[r2SCAN+rVV10] SrGa2Al2 in I4/mmm, wavelength: 633, thickness: 10: lowest plasma energy ħω_p over all polarisations = 2.87 eV, reflectance (633 nm) = 52 %, plasmonic figure of merit −ε′/ε″ at 633 nm = 0.00, CIE L* = 81, a* value = -5, CIE b* = -1